Simulation summary

LaScAl2O6 (I-42m); PBE; electron effective mass m* 1.40 m_0
GeSiO4 (P2); AM05; electron effective mass m* 0.53 m_0